First-principles data

Ge3Si5 (space group Amm2) by LDA -> energy of formation 0.01 eV per atom
TiPtSi<sub>2</sub> (titanium platinum silicide) (space group Pmn2<sub>1</sub>) by PBEsol (remark: doubtful: it includes the strain energy of another functional's geometry) -> energy of formation -0.63 eV per atom
rhombohedral InSe, 2D sheet, 3L by r²SCAN -> ionization potential 5.76 eV
TaPbS<sub>2</sub> (tantalum lead sulfide) (space group P6<sub>3</sub>/mmc), neutral Pb antisite on the S site, vs. pure elements, 32 atoms/cell by PBE (remark: doubtful: it includes the strain energy of another functional's geometry) -> defect formation energy 4.05 eV
3R-InCuO<sub>2</sub>, (10-10) face, film 3.9 angstroms in thickness by revPBE+D3(BJ) (remark: doubtful: it includes the strain energy of another functional's geometry) -> surface energy 1.50 J/m²
BaSe<sub>2</sub> (barium selenide) (space group C2/c), (010) face, film 7.2 angstroms in thickness by PBE (remark: doubtful: it includes the strain energy of another functional's geometry) -> surface energy 0.60 J/m²
Ag2S (space group Cmcm), (010) surface, 3.5 Å film by r²SCAN -> mean distance to the nearest neighbour 2.391 Å, distance between the film's outermost nuclei 2.942 Å, shortest distance between two atoms 2.365 Å
Zn<sub>2</sub>Cd<sub>3</sub>S<sub>3</sub>Se<sub>2</sub> (space group R3m), (11-20) face, film 8.1 angstroms in thickness by SCAN (remark: doubtful: it includes the strain energy of another functional's geometry) -> surface energy 0.43 J/m²